Calculated properties

Formula; Space group; System; Functional; Remark; Result
monoclinic HfO2; P21/c; nearest-neighbor V_Hf–V_O pair, O site in a shell of 3 Hf, mean radius 2.08 Å, charge states -1 and -2 with net moments of 1 μB and 0 μB respectively; DFT-HSE06; one charge is never the lowest (negative U); "configuration coordinate displacement ΔQ for the -1/-2 transition 3.48 amu^½ Å; maximum displacement of any atom between the q = -1 and q = -2 geometries 0.34 Å"
diamond cubic Si; Fd-3m; nearest-neighbor In_Si–Ni_i pair, N↑ − N↓ equivalent to 1 μB at q = 0 and 0 μB at q = -1, higher-lying local minimum at q = -1; DFT-HSE06; -; "configuration coordinate displacement ΔQ for the 0/-1 transition 1.46 amu^½ Å; maximum displacement of any atom between the q = 0 and q = -1 geometries 0.15 Å"
4H-SiC; P63mc; N on C's site next to a vacancy of C, on the hexagonal site of C and the quasi-cubic site of C, net spin 0 μB at charge +1 and 1 μB at charge 0, in a metastable form at charge +1; DFT-r2SCAN; -; "configuration coordinate displacement ΔQ for the +1/0 transition 1.63 amu^½ Å; maximum displacement of any atom between the q = +1 and q = 0 geometries 0.22 Å"
wurtzite AlN; P63mc; nearest-neighbor Be_Al–H_i pair, μ_tot(q = -1) = 1 μB, μ_tot(q = -2) = 0 μB; DFT-HSE06; "one charge is never the lowest (negative U); the pair isn't bound at some charges"; "configuration coordinate displacement ΔQ for the -1/-2 transition 1.47 amu^½ Å; maximum displacement of any atom between the q = -1 and q = -2 geometries 0.32 Å"